First-principles data

According to transition-state theory on HSE06-D3(BJ)//r²SCAN+rVV10 with a ωB97M-V cluster correction, the reaction SiH3Cl(g) → SiH3* + Cl* (dissociative adsorption) at the two atoms of the upper terrace's last dimer (bare Si and bare Si) on otherwise H-covered Si(001)-(2×1) with SB steps (rebonded) (4.73 nm² surface cell) (remark: r2SCAN+rVV10 missed its lab check on barriers) has a log10 r (r in s⁻¹ per free site), from the gas phase at 1 Torr and 400 °C of 2.9, a log10 r (r in s⁻¹ per free site), from the gas phase at 1 Torr and 600 °C of 2.7, a log10 r (r in s⁻¹ per free site), from the gas phase at 1 Torr and 800 °C of 2.6, a log10 r (r in s⁻¹ per free site), from the gas phase at 1 Torr and 1000 °C of 2.6, a log10 of the surface reaction rate constant in s⁻¹, starting from the adsorbed state, at 400 °C of 10.2 and a log10 of the surface reaction rate constant in s⁻¹, starting from the adsorbed state, at 600 °C of 10.5.